First-principles data

## diamond (carbon), Sn_C–Be_C pair, charge -1, spin 1/2, about C3v symmetry, nucleus: C with 4 C at 1.52 to 1.57 Å and 1 Be at 2.06 Å, 2.06 Å from the atom with the most spin, mean of 3 alike
DD-PBE0 on HSE06 geometries results
¹³C isotropic hyperfine parameter a_iso: 22.2 MHz
¹³C anisotropic hyperfine parameter b (A∥ = a + 2b): 2.08 MHz
atomic spin population (Voronoi partitioning): 0.023 electrons